Calculated properties

Within Tersoff (force field), ordered Ge0.25Si0.75 in C2 ((001) biaxial strain, ε = -4.5%) is found to have an E_strained − E_unstrained of 45.18 meV per atom and a mean biaxial stress (tension positive) of -7.562 GPa.
Within DFT (PBEsol), ordered Ge0.25Si0.75O2 in Pmm2 is found to have an energy difference ΔE with respect to the Immm ordered configuration of 3.219 meV per atom.
A sheet of WSeTe (-1% biaxial strain in its plane) was studied in DFT (PBEsol), where its harmonic mean of the directional hole effective masses equals 0.567 m₀, its E_strained − E_unstrained equals 3.098 meV per atom and its average in-plane stress (tensile positive) equals -1.427 N/m.
AuCdSb3 in I4mm was studied in DFT (PBE) (remark: doubtful), where its near-Fermi-level density of states (DOS, window half-width ≈ 0.2 eV) equals 0.495 states/eV per atom.
CaCdTe2Se8 in I-4 (at 4 GPa) was studied in DFT (PBEsol), where its near-Fermi-level density of states (DOS, window half-width ≈ 0.4 eV) equals 0.461 states/eV per atom.
Within DFT (r2SCAN), VO2(B) in C2/m is found to have a net magnetization of 0.3 Bohr magnetons per atom.
Within DFT (PBE), Ba2TaSnO6 (barium tantalum tin oxide) in P4/mmm ((100) biaxial strain, ε = +1.2%) is found to have a computed band gap of 0.0 eV.
GaLuO3 (gallium lutetium oxide) in R-3 was studied in DFT (PBEsol) (remark: doubtful), where its computed smallest direct gap equals 3.822 eV.